Calculated properties

Zn3Mg3B2N6 (No. 107)
functional: vdW-DF3-opt2
remark: doubtful: it includes the strain energy of another functional's geometry
energy of mixing from Mg3BN3 and Zn3BN3 in the P4/mmm structure: -21.47 meV/atom